Computed values

r2SCAN+rVV10 on rescaled rev-vdW-DF2 geometries predicts that Cu in place of one Ni atom 1.6 Å below the Ni/Si-terminated NiSi(010) surface (axes b < a < c) (remark: the same calculation in rev-vdW-DF2 missed its lab check on pure metals) has a substitution energy ΔE_sub (Cu source: solid Cu, Ni sink: bulk ferromagnetic Ni) of 1.23 eV and a segregation energy E_seg with respect to the same type of site at a depth of 5.0 Å (negative if this site is favoured) of -0.08 eV.

r2SCAN+rVV10 on rescaled rev-vdW-DF2 geometries gives Sn replacing one Ni atom at a depth of 3.8 Å in Ni-terminated δ-Ni2Si(100) (cell edges b₀ < a₀ < c₀, Sn sits off the site in the optimized structure) (remark: the same calculation in rev-vdW-DF2 missed its lab check on pure metals; the clean slab may be magnetic; a host atom moved far off its site) a substitution energy (Sn taken from solid α-Sn, Ni returned to ferromagnetic solid Ni) of 2.60 eV.

r2SCAN+rVV10 on rescaled rev-vdW-DF2 geometries predicts that the Si-terminated NiSi2(111) surface with one Si atom at 3.0 Å depth replaced by Pt (remark: the same calculation in rev-vdW-DF2 missed its lab check on pure metals) has a substitution energy E_sub (Pt on the Si site, elemental solid reference states) of -0.35 eV and a segregation energy E_seg with respect to the same type of site at a depth of 4.6 Å (negative if this site is favoured) of 0.20 eV.

r2SCAN+rVV10 on rescaled rev-vdW-DF2 geometries gives the Ru_Co defect 0.7 Å beneath the Si-terminated (111) surface of CoSi2 (remark: the same calculation in rev-vdW-DF2 missed its lab check on pure metals; the thin clean slab is slightly more stable with its upper planes slid) a substitution energy ΔE_sub (Ru source: solid Ru, Co sink: bulk ferromagnetic Co) of 0.26 eV.

rev-vdW-DF2 predicts that B in place of one Ru atom 4.4 Å below the Ru(10-11) surface (remark: this method missed its lab check on pure metals) has a substitutional incorporation energy (B source: gaseous BH3 minus 3/2 H2, Ru sink: crystalline Ru) of 0.87 eV.

r2SCAN+rVV10 on rescaled rev-vdW-DF2 geometries gives Pt-doped Rh(111) (one substitutional dopant, site 4.3 Å below the surface) (remark: the same calculation in rev-vdW-DF2 missed its lab check on pure metals; the slab may have a lower magnetic state) a substitution energy E_sub (Pt on the Rh site, elemental solid reference states) of -0.09 eV.

r2SCAN+rVV10 on rescaled rev-vdW-DF2 geometries predicts that Ti_Si in the topmost plane of tetragonal WSi2(112) (Si termination) (remark: the same calculation in rev-vdW-DF2 missed its lab check on pure metals) has a substitution energy E_sub (Ti on the Si site, elemental solid reference states) of -0.20 eV and a segregation energy E_seg with respect to the same type of site at a depth of 4.4 Å (negative if this site is favoured) of -0.77 eV.

rev-vdW-DF2 predicts that Pt in place of one Pd atom 3.9 Å below the Pd(100) surface (remark: this method missed its lab check on pure metals) has a substitution energy E_sub (Pt on the Pd site, elemental solid reference states) of -0.10 eV.

RPBE on rescaled rev-vdW-DF2 geometries predicts that S-doped Cu(110) (one substitutional dopant, site 3.7 Å below the surface) (remark: the same calculation in rev-vdW-DF2 missed its lab check on pure metals) has a S_Cu defect formation energy with chemical potentials from gas-phase H2S minus H2 for S and the elemental solid for Cu of 1.13 eV.

r2SCAN+rVV10 on rescaled rev-vdW-DF2 geometries gives substitutional Ga on one Si site 0.5 Å below the Si-terminated (112) surface of tetragonal MoSi2 (remark: the same calculation in rev-vdW-DF2 missed its lab check on pure metals) a substitutional incorporation energy (Ga source: gaseous GaH3 minus 3/2 H2, Si sink: crystalline Si) of -1.54 eV and a segregation energy E_seg with respect to the same type of site at a depth of 4.4 Å (negative if this site is favoured) of -0.56 eV.

RPBE on rescaled rev-vdW-DF2 geometries predicts that W in place of one Ti atom 1.0 Å below the Si-terminated C54-TiSi2(111) surface (axes a < b < c) (remark: the same calculation in rev-vdW-DF2 missed its lab check on pure metals; the clean surface is partly reconstructed) has a substitution energy E_sub (W on the Ti site, elemental solid reference states) of 0.73 eV and a segregation energy E_seg with respect to the same type of site at a depth of 4.7 Å (negative if this site is favoured) of 0.00 eV.

r2SCAN meta-GGA predicts that Mo_Ta in a-TaC (mean across local environments, one per site) (remark: not checked against measurements; a learned potential made the glass) has a formation energy of the substitutional atom, bulk Mo and Ta references of 0.91 eV.

BEEF-vdW on rescaled rev-vdW-DF2 geometries gives Mg-substituted Ir(100) (one host atom replaced in the top layer) (remark: the same calculation in rev-vdW-DF2 missed its lab check on pure metals; the real surface reconstructs, unlike this one) a substitution energy E_sub (Mg on the Ir site, elemental solid reference states) of -1.52 eV and a segregation energy E_seg with respect to the same type of site at a depth of 3.8 Å (negative if this site is favoured) of -0.97 eV.

RPBE on rescaled rev-vdW-DF2 geometries predicts that the Al3Sc(111) slab with one C atom substituted at the Sc site 4.9 Å below its Al/Sc-terminated surface (C does not stay on-site when relaxed) (remark: the same calculation in rev-vdW-DF2 missed its lab check on pure metals) has a substitution energy of C for Sc (C referenced to gas-phase CH4 minus 2 H2, Sc to solid Sc) of 4.83 eV.

rev-vdW-DF2 predicts that the CoSi(100) slab with one Nb atom substituted at the Si site 3.0 Å below its Co/Si-terminated surface (remark: this method missed its lab check on pure metals; the clean slab may be magnetic) has a substitution energy E_sub (Nb on the Si site, elemental solid reference states) of 1.28 eV.

RPBE on rescaled rev-vdW-DF2 geometries gives Al/Ni-terminated NiAl(110) with one Al atom 2.1 Å below the surface replaced by Ag (remark: the same calculation in rev-vdW-DF2 missed its lab check on pure metals) a substitution energy E_sub (Ag on the Al site, elemental solid reference states) of 1.91 eV and a segregation energy E_seg with respect to the same type of site at a depth of 4.2 Å (negative if this site is favoured) of 0.22 eV.